Compound	Symmetry	Case	Functional	Remark	Result
amorphous Ga-Zn oxide (Ga:Zn = 1:1)	-	O atom (bonded to 3 Ga; 3.69 Å from the defect) at interstitial H (charge -1; as H on metal; nearest metals Ga at 1.6 Å, Zn at 2.1 Å, Ga at 2.9 Å, Zn at 3.0 Å and Zn at 3.3 Å)	HSE06 on r2SCAN geometries	such values missed their lab check; a learned potential made the glass; usually not the lowest form at this charge	quadrupole coupling C_Q of ¹⁷O 4.54 MHz
reaction CH3OH* + O* → CH3O* + OH* on Mo(110) precovered with 10.7 O per nm²	-	1.12 nm² cell	harmonic transition-state theory on optB88-vdW//rev-vdW-DF2	the same calculation in rev-vdW-DF2 missed its lab check on clean surfaces' barriers; the layer has a lower arrangement that the search missed; the layer rearranges into a higher form than its reference, and a lower one may exist	log10 of the forward rate constant in s⁻¹ (200 °C, per site at unit coverages) 7.0; log10 of the forward rate constant in s⁻¹ (300 °C, per site at unit coverages) 7.9; log10 of the forward rate constant in s⁻¹ (400 °C, per site at unit coverages) 8.6
c-indium(III) oxide	-	O interstitial next to Sn replacing In, in its lowest form at each charge	DD-r2SCAN	the pair may not be bound; the supercell may bias an open shell's anisotropy; not checked against measurements	lowest principal value of the elastic dipole (positive if it expands the crystal) (charge +2, Fermi level at the valence band top) 6.0 eV; middle principal value of the elastic dipole (positive if it expands the crystal) (charge +2, Fermi level at the valence band top) 9.4 eV; highest principal value of the elastic dipole (positive if it expands the crystal) (charge +2, Fermi level at the valence band top) 16.1 eV
one Se atom on free-standing monolayer 1H-WS2 with a double S vacancy spanning both faces at minimum separation	-	at the transition state for passing through	r2SCAN+rVV10	bonds of the sheet break open	harmonic wavenumber of the guest with the sheet held still (highest mode) 327 cm-1; harmonic wavenumber of the guest with the sheet held still (2nd highest mode) 326 cm-1; harmonic wavenumber of the guest with the sheet held still (3rd highest mode, negative if imaginary) -118 cm-1
zinc-blende CdTe	F-43m	P on Te's site next to interstitial H, in its lowest form at each charge	DD-r2SCAN	not checked against measurements	lowest principal value of the elastic dipole (positive if it expands the crystal) (charge 0) -1.5 eV; middle principal value of the elastic dipole (positive if it expands the crystal) (charge 0) -1.5 eV; highest principal value of the elastic dipole (positive if it expands the crystal) (charge 0) -0.3 eV
amorphous indium zinc oxide with an atomic In:Zn ratio of 1:3	-	O atom (neighbours Zn at 1.89 Å (which has 4 O), In at 2.06 Å (4 O), In at 2.30 Å (6 O), Zn at 2.43 Å (5 O)), defect-free, quenched sample 7	HSE06 ΔSCF on r2SCAN geometries	not checked against measurements; a learned potential made the glass	core-level O 1s binding-energy shift (relative to its element's mean in the defect-free film) -0.09 eV
orthorhombic Hf0.5Zr0.5O2 sandwiched between W(001) electrodes with 6.0 additional O atoms/nm²	-	W atom (bonded to 1 H at 1.86 Å and 10 W at 2.69 to 3.28 Å; bonded to the added H; 3.1 Å into the electrode from the electrode's outer plane that the polarization points towards) at interstitial H (3.1 Å into the electrode from the electrode's outer plane that the polarization points away from) in a stack	r2SCAN	one small model of the interface; the stack has a lower, rebuilt form	Bader charge of W (ground state) 0.15 e
wurtzite GaN with 8.33% Zn and 8.33% Si on the cation sublattice	-	(0001) film at -2% biaxial strain, one quasi-random Ga40Zn4Si4N48 cell, lowest unconstrained path found for polarization reversal in 48 formula units	r2SCAN+rVV10	-	volume per cation site (at the transition state) 22.16 Å³; c/a ratio (at the transition state) 1.719; calculated band gap (at the transition state) 2.1 eV
gas-phase dissociation Rh(NH3)⁻ (in loosely held pieces) → Rh⁻ + NH3	-	-	ωB97M-V//ωB97X-D3(BJ)	not checked against measurements; an atom's spin-orbit lowering may be too small	dissociation energy at 0 K 0.22 eV
pre-reactive complex for gas-phase ligand exchange between YCl3 and SiH2I2 to form YCl2I and SiH2ClI	-	singlet	r2SCAN-D4//ωB97X-D3(BJ)	not checked against measurements	enthalpy at 298 K relative to the separated reactants -60.6 kJ/mol
amorphous indium gallium oxide with an atomic In:Ga ratio of 1:1	-	O atom (bonded to 2 In and 1 Ga; 3.89 Å from the defect) at an O vacancy (charge +2; the missing O was bonded to 1 In and 2 Ga; nearest metals Ga at 1.9 Å, Ga at 2.1 Å, In at 2.4 Å, In at 3.4 Å and In at 3.6 Å)	r2SCAN	such values missed their lab check; a learned potential made the glass; the sign means little, as η is near 1	quadrupole coupling C_Q of ¹⁷O 4.52 MHz; field-gradient asymmetry η 0.99
the third intermediate in the aqueous cleavage of the Si-Si bond of SiF3-SiH(SiH3)2 (a cluster model of silicon) by F⁻	-	3 further explicit waters, etchant at 1 mol/L, associative path; at this point: with the bond broken and a new group on the center	ωB97M-V/SMD//B3LYP-D4	-	intrinsic atomic orbital charge on the central Si 2.08 e; intrinsic atomic orbital charge on the leaving Si -0.42 e; Si-O Wiberg bond order (new bond) 0.59
Zr–O bond cleavage in Zr(OH)3-OZr(OH)3 (a cluster model of ZrO2) by H3PO4 in aqueous solution	-	2 further explicit waters, etchant at 1 mol/L, a path on which the metal first binds the new group	LC-ωPBE-D3(BJ)/SMD//B3LYP-D4	this method missed its lab check; includes the metal's uptake of water; the metal may hold too few waters; forms with a further bridge, which can be much lower, were left out	Gibbs energy of the third intermediate relative to the separated reactants (with the bond whole and a new group other than water on the metal, 25 °C) -141.5 kJ/mol; Gibbs energy of the fourth transition state relative to the separated reactants (Zr-O breaks, 25 °C) -93.1 kJ/mol; Gibbs energy of the product complex relative to the separated reactants (25 °C) -95.3 kJ/mol
reaction CO* → C* + O* on Ru/Si-terminated CsCl-type RuSi(110) precovered with 6.2 CO per nm²	-	0.97 nm² cell	RPBE//rev-vdW-DF2	the surface itself rearranges	activation barrier from the adsorbed reactant 2.56 eV; reverse activation barrier from the separately adsorbed products 1.78 eV; energy of the transition state relative to the gas-phase reactant 1.81 eV; energy of the transition state less that on the clean surface, both relative to the gas -0.13 eV
amorphous InGaZnO4 of low density (4.75 g/cm³)	-	O atom (bonded to 1 In, 1 Ga and 1 Zn; 2.98 Å from the defect) at an O vacancy (charge +2; the missing O was bonded to 2 In and 1 Ga; nearest metals Ga at 2.1 Å, In at 2.3 Å, In at 3.2 Å, In at 3.2 Å and Zn at 4.0 Å)	LAK on r2SCAN geometries	such values missed their lab check; a learned potential made the glass; includes a lasting rearrangement of the glass	quadrupole coupling C_Q of ¹⁷O 5.44 MHz
a single Au adatom on Ag(100)	-	-	transition-state theory on RPBE with r2SCAN+rVV10's prefactor	the same calculation in r2SCAN+rVV10 missed its lab check on barriers; the prefactor is assumed, and may be tenfold off	rate per path of exchange with a surface atom (25 °C) 39000 s⁻¹; rate per path of exchange with a surface atom (100 °C) 1.4e+06 s⁻¹; rate per path of exchange with a surface atom (250 °C) 8.2e+07 s⁻¹; rate per path of exchange with a surface atom (400 °C) 7.8e+08 s⁻¹
Ni(dmap)2 adsorbed on Ni/Si-terminated NiSi(111) precovered with 10.4 O per nm²	-	1.54 nm² cell, dmap: 1-dimethylamino-2-propoxide	optB88-vdW//rev-vdW-DF2	the same calculation in rev-vdW-DF2 missed its lab check on clean surfaces; the surface itself rearranges; the layer rearranges into a lower form than its reference; an adsorbed state may be short-lived; the layer has a lower arrangement that the search missed; may include a further rebuilding of the surface	adsorption energy (negative if bound) -3.66 eV
amorphous In-Ga oxide (In:Ga = 3:1)	-	O atom (bonded to 2 In and 1 Ga; 3.25 Å from the defect) at an O vacancy (charge 0; the missing O was bonded to 2 In and 1 Ga; nearest metals In at 1.9 Å, In at 2.1 Å, Ga at 2.1 Å, In at 3.4 Å and In at 3.5 Å)	r2SCAN	not checked against measurements; a learned potential made the glass; it may ionize in a larger cell; with the core hole its sign may differ	initial-state O 1s binding-energy shift (relative to its element's mean in the defect-free film) -0.27 eV; initial-state O 1s binding-energy shift (relative to the same atom without the defect) -0.06 eV
Ir	Fm-3m	randomly placed Ag atoms on Ir sites, 2.9 per 100 lattice sites, atoms at rest, averaged over directions	PBEsol + Kubo-Greenwood	-	residual resistivity 9.3 μΩ cm; residual resistivity per defect concentration 3.2 μΩ cm per % of sites
monoclinic ZrO2	P21/c	As on O's site, on the O site with 4 Zr neighbours at a mean 2.21 Å, net spin 0 μB at charge +5 and 1 μB at charge +4, in a metastable form at charge +5	HSE06	it has rearranged away from the named sites; one charge is never the lowest (negative U); an unsure charge correction; such values missed their lab check	relaxation energy (charge +5, from the geometry of charge +4) 1.63 eV; relaxation energy (charge +4, from the geometry of charge +5) 2.66 eV
aluminum nitride (AlN)	-	K replacing Al, charge +1, spin 3/2, about C3v symmetry, nucleus: K with 5 N at 2.33 to 2.92 Å, part of the defect, 2.33 Å from the atom with the most spin	HSE06	a state with opposed spins is lower; the ground state is unsure; the isotropic part lacks core polarization	isotropic ³⁹K hyperfine coupling a 21.5 MHz; axial ³⁹K hyperfine coupling b (A∥ = a + 2b) -1.71 MHz
the reaction SiH2Cl2* → SiHCl2* + H* on Si-terminated TaSi2(10-12) precovered with 7.9 CH3O per nm²	-	1.53 nm² cell	RPBE//rev-vdW-DF2	the layer has a lower arrangement that the search missed; the surface itself rearranges; counts from the reactant's rearranged layer; the top may be too high, as its layer is in a higher form than the reactant's; the search may have missed a lower arrangement of the layer; may include a further rebuilding of the surface; the barrier may be too low, as DFT didn't follow the whole path	energy of the transition state relative to the gas-phase reactant 2.30 eV
bare tetragonal SrTiO3(001), TiO2-ended	-	ordered monolayer of the thiol C6H6S (R-SH → RS* + H*, R = phenyl, H* on a surface anion), 4.95 molecules per nm², 3 per cell	rev-vdW-DF2	this kind of calculation missed its lab check; such changes were mostly too negative; not every molecule is bonded to the surface; protons moved, so the layer isn't quite the equation's product	change in work function on coating (the step in the vacuum level, with no band bending) 0.40 eV
alpha-quartz silica	-	Zr replacing Si next to Al replacing Si, net spin 2 μB at charge +1 and 1 μB at charge 0, in a metastable form at charge 0	HISS	it has rearranged away from the named sites; the same atoms are lower as another defect; such values missed their lab check	vertical emission energy if radiative (electron capture at charge +1) 5.37 eV; vertical photoionization energy (hole release from charge +1) 3.61 eV
O vacancy near the interface of a Hf0.5Zr0.5O2 and SiO2 bilayer on Si(001), Hf0.5Zr0.5O2 outermost	-	0.1 Å into the amorphous SiO2 from interface 2, the first interface of SiO2 with Hf0.5Zr0.5O2, at a site bonded to 1 Hf + 1 Si + 1 Zr	HSE06	one site in one model; not converged with the cell's size; this method missed its lab check	transition level above valence band of Si (+2/+1) 0.99 eV; transition level below conduction band of Si (+2/+1) 0.14 eV; transition level above valence band of amorphous SiO2 (+2/+1) 4.47 eV; transition level below conduction band of amorphous SiO2 (+2/+1) 3.00 eV; transition level above valence band of amorphous Hf0.5Zr0.5O2 (+2/+1) 4.09 eV; transition level below conduction band of amorphous Hf0.5Zr0.5O2 (+2/+1) 1.22 eV
O interstitial near the amorphous Al2O3/amorphous InGaZn4O7 interface	-	5.7 Å into the amorphous InGaZn4O7 from interface 1, bonded to 1 Ga + 2 Zn at charge +1, bonded to 3 Ga at charge -2	r2SCAN	one site in one model; shallow levels aren't counted; includes a wider rearrangement of the stack; the defect moves or rebonds away from this site; its depth differs with its charge	stable charge with the Fermi level at the VBM of amorphous InGaZn4O7 1 e; stable charge with the Fermi level at the CBM of amorphous InGaZn4O7 -2 e
Zn2SnO4 (P4122) with In on 12.5% of the Zn sites (3.1×10²¹ cm⁻³)	-	periodic array of neutral dopants, site beside 4 O, at the undoped r2SCAN lattice, site symmetry 2, no spin-orbit coupling	HSE06 on r2SCAN geometries	not checked against measurements; another form is close in energy, and other methods may prefer it	Fermi level above the conduction band edge (undoped host with as many electrons in rigid bands) 1.938 eV; density of states at the Fermi level (undoped host with as many electrons in rigid bands) 3.4e+21 per eV per cm³
interstitial H in amorphous In-Ge-O with an In/Ge atomic ratio of 5/1	-	155-atom sample no. 2, Fermi level at the conduction band minimum, against ½H2	HISS	a learned potential made the glass; not checked against measurements; corrected for the glass's own relaxation	formation energy at the most stable site (charge +1) -1.59 eV
silicon vacancy (V_Si) in the vicinity of the Si(111)-SiO2 interface	-	4.0 Å into the Si from interface 1, at a site bonded to 4 Si	HSE06	one site in one model; a nearby site is lower; a lower state of another sort isn't counted; this method missed its lab check	effective correlation energy U (charge +1) 0.16 eV; effective correlation energy U (charge 0) 0.99 eV; effective correlation energy U (charge -1) 0.31 eV
ZrSi2	Cmcm	interstitial C, under 1 bar each of CH4 and H2, if no compound forms	RPBE on rescaled r2SCAN geometries	not checked against measurements	log10 of the solubility in C atoms per host atom (100 °C) -44.4; log10 of the solubility in C atoms per host atom (400 °C) -22.5; log10 of the solubility in C atoms per host atom (800 °C) -12.1
gaseous RuI2(CO)3	-	name: tricarbonyldiiodoruthenium	G0W0@ωB97X-D3(BJ)//ωB97X-D3(BJ)	not checked against measurements	binding energy of occupied level 7 (counted from the highest, with levels of like energy grouped) 11.8 eV; binding energy of occupied level 8 (counted from the highest, with levels of like energy grouped) 15.5 eV; binding energy of occupied level 9 (counted from the highest, with levels of like energy grouped) 16.9 eV; binding energy of occupied level 10 (counted from the highest, with levels of like energy grouped) 17.4 eV; binding energy of occupied level 11 (counted from the highest, with levels of like energy grouped) 17.7 eV; binding energy of occupied level 12 (counted from the highest, with levels of like energy grouped) 20.0 eV
R3m-phase InGaZnO4 doped on the In site at Ce/(Ce + In) = 11.1 at.% (1.4×10²¹ Ce atoms/cm³)	-	crystal with Ga and Zn in separate layers, periodic array of neutral dopants, at the undoped r2SCAN lattice, no spin-orbit coupling	HSE06 on r2SCAN geometries	not checked against measurements	calculated mean energy of the majority-spin Ce f level in the gap (above the valence band edge) 3.03 eV; calculated bottom of the majority-spin Ce f level in the gap (above the valence band edge) 3.03 eV; calculated top of the majority-spin Ce f level in the gap (above the valence band edge) 3.03 eV; filling of the majority-spin Ce f level in the gap 100 %; share on Ce of the majority-spin Ce f level in the gap 99 %